Q: What does harmonic transition-state theory on RPBE//rev-vdW-DF2 give for the reaction Ru(CH2CHCHCH2)(PhEt)* + O* → Ru(CH2CHCHCH2)* + cyclo[C(CH2CH3)(O)CHCHCHCHCH]* on Ru(0001) (PhEt: ethylbenzene) (remark: the path may rise further; only an estimate, as no saddle converged)?
A: The 200 °C forward rate constant per site at unit coverages, log10(k/s⁻¹) is -2.2, the 300 °C forward rate constant per site at unit coverages, log10(k/s⁻¹) is 0.5, the 400 °C forward rate constant per site at unit coverages, log10(k/s⁻¹) is 2.3 and the 300 °C reverse rate constant per site at unit coverages, log10(k/s⁻¹) is 2.0.

Task: estimate the harmonic transition-state theory on optB88-vdW//rev-vdW-DF2 result for the reaction NH3* → NH2* + H* on Mo(110) precovered with 1.8 CH2CHCH2 per nm² (1.12 nm² cell) (remark: the same calculation in rev-vdW-DF2 missed its lab check on clean surfaces' barriers).
Answer: log10 of the rate constant of the forward reaction in s⁻¹ at 200 °C 6.4, log10 of the rate constant of the forward reaction in s⁻¹ at 300 °C 7.4, log10 of the rate constant of the forward reaction in s⁻¹ at 400 °C 8.1 and 300 °C reverse rate constant per site at unit coverages, log10(k/s⁻¹) -1.5

Task: estimate the harmonic transition-state theory on r2SCAN+rVV10//rev-vdW-DF2 result for the reaction RhCl(PF₃)₂* + B* → Rh(PF₃)₂* + BCl* on the Rh(111) surface (remark: the same calculation in rev-vdW-DF2 missed its lab check on barriers; the slab's lower magnetic state isn't used).
Answer: 200 °C forward rate constant per site at unit coverages, log10(k/s⁻¹) 6.2, 300 °C forward rate constant per site at unit coverages, log10(k/s⁻¹) 7.4, 400 °C forward rate constant per site at unit coverages, log10(k/s⁻¹) 8.2 and 300 °C reverse rate constant per site at unit coverages, log10(k/s⁻¹) 6.3

Q: What does harmonic transition-state theory on optB88-vdW//rev-vdW-DF2 give for the elementary step CH₃NCH₂* + * → CH₃NCH* + H* on Ir(111) (remark: the same calculation in rev-vdW-DF2 missed its lab check on barriers)?
A: The log10 of the rate constant of the forward reaction in s⁻¹ at 200 °C is 7.5, the log10 of the rate constant of the forward reaction in s⁻¹ at 300 °C is 8.6, the log10 of the rate constant of the forward reaction in s⁻¹ at 400 °C is 9.4, the 300 °C reverse rate constant per site at unit coverages, log10(k/s⁻¹) is 4.4 and the log10 γ at 300 °C, γ = reaction probability per gas-surface collision is 0.0.